formula	space group	functional	result
triclinic C16H12ClFO2S	P-1	r2SCAN+rVV10	electron mass (at 5° from a) 3.9 m_e; electron mass (at 11° from b) 14 m_e; electron mass (at 4° from the normal to the ab plane) 50 m_e
monoclinic C14H12Cl2N2O2Os	C2/c	r2SCAN+rVV10	electron mass (at 28° from [101]) 0.85 m_e; electron mass (at 11° from [10−1]) 13 m_e
tetragonal chromium protactinium fluoride CrPaF6	I4/mmm	r2SCAN+U	electron mass (in the ab plane) 17 m_e; electron mass (along c) 1.9 m_e
trigonal zirconium molybdenum oxide ZrMo2O8	P-3m1	r2SCAN+rVV10	electron mass (in the ab plane) 0.68 m_e; electron mass (along c) 11 m_e
tetragonal manganese gallium selenide MnGa2Se4	I-42m	DFT (r2SCAN)	electron mass (in the ab plane) 0.20 m_e; electron mass (along c) 0.26 m_e
monoclinic rubidium potassium uranium fluoride Rb2KUF6	P2_1/c	r2SCAN+U	electron mass (at 3° from the normal to the ab plane) 0.53 m_e; electron mass (across that direction) 0.54 m_e
triclinic C14H18O3	P1	r2SCAN+rVV10	electron mass (at 4° from the normal to the bc plane) 4.0 m_e; electron mass (at 10° from b) 8.0 m_e; electron mass (at 7° from c) 24 m_e
tetragonal sodium cadmium tin sulfide Na2CdSnS4	I-4	r2SCAN+rVV10	electron mass (in the ab plane) 0.34 m_e; electron mass (along c) 0.33 m_e
VP4O12	C2/m	r2SCAN+U	electron mass (along c) 16 m_e
triclinic C16H8Cl2N2O2S2	P-1	r2SCAN+rVV10	electron mass (at 3° from a) 1.2 m_e; electron mass (at 5° from the normal to the ac plane) 2.3 m_e; electron mass (at 3° from the normal to the ab plane) 22 m_e
rhombohedral magnesium aluminum telluride MgAl2Te4	R-3m	r2SCAN+rVV10	electron mass (in the ab plane) 0.28 m_e; electron mass (along c) 0.58 m_e
monoclinic tin tungsten oxide Sn2WO5	P2_1/c	r2SCAN+rVV10	electron mass (at 2° from the normal to the bc plane) 1.3 m_e; electron mass (along b) 2.0 m_e; electron mass (at 2° from c) 3.3 m_e
rhombohedral strontium manganese fluoride SrMnF6	R-3m	r2SCAN+U	electron mass (in the ab plane) 5.2 m_e; electron mass (along c) 2.4 m_e
Tl3ErSc2Se6	C2/m	r2SCAN+rVV10	electron mass (along a) 0.78 m_e; electron mass (along b) 0.79 m_e; electron mass (normal to the ab plane) 6.6 m_e
orthorhombic C8H12N2S2Zn2	Cmc2_1	r2SCAN+rVV10	electron mass (along c) 3.0 m_e; electron mass (along b) 4.1 m_e
BaY2MnS5	I4/mcm	DFT (r2SCAN)	electron mass (in the ab plane) 0.43 m_e; electron mass (along c) 1.5 m_e
orthorhombic cesium erbium selenide CsEr3Se5	Pnma	r2SCAN+rVV10	electron mass (along b) 0.25 m_e; electron mass (along c) 0.43 m_e; electron mass (along a) 13 m_e
monoclinic C10H8CdN2O2S2	P2_1/c	r2SCAN+rVV10	electron mass (at 7° from [10−1]) 4.4 m_e; electron mass (at 14° from [101]) 6.7 m_e; electron mass (along b) 24 m_e
tetragonal chromium fluoride CrF3	P4/mbm	r2SCAN+U	electron mass (in the ab plane) 1.3 m_e; electron mass (along c) 1.4 m_e
triclinic C16H10Cu3N7S3	P1	r2SCAN+rVV10	electron mass (at 5° from a) 9.3 m_e; electron mass (at 13° from c) 15 m_e; electron mass (at 14° from the normal to the ac plane) 26 m_e
trigonal actinium silver molybdenum oxide AcAgMo2O8	P-3m1	DFT (r2SCAN)	electron mass (in the ab plane) 3.9 m_e; electron mass (along c) 7.3 m_e
Ba3TiNb4O15	P4bm	DFT (r2SCAN)	electron mass (in the ab plane) 3.4 m_e; electron mass (along c) 0.60 m_e
Ca4BiNTe	Cmcm	r2SCAN+rVV10	electron mass (along c) 0.24 m_e; electron mass (along a) 0.25 m_e; electron mass (along b) 1.1 m_e
orthorhombic YSeF	Cmcm	DFT (r2SCAN)	electron mass (along a) 1.1 m_e; electron mass (along c) 2.1 m_e; electron mass (along b) 11 m_e